| Formula | System | Theory | Remark | Bader charge of the Zr atom [e] | Q_Bader(ligands, total) [e] | Outward relaxation of the Zr atom [Å] | Shortest bond length between the Zr atom and the surface [Å] | Number of remaining Zr–surface bonds |
|---|---|---|---|---|---|---|---|---|
| pristine monoclinic ZrO2(-111) | top Zr atom (originally bonded to 6 O) carrying 3 dmae (the surface has 3 H on its O atoms; dmae = 2-dimethylaminoethoxide), periodic surface cell, 1.33 nm² in area | r2SCAN+rVV10 | a state may be metastable; crowded by its periodic images | 2.69 | -2.05 | 0.14 | 2.05 | 4 |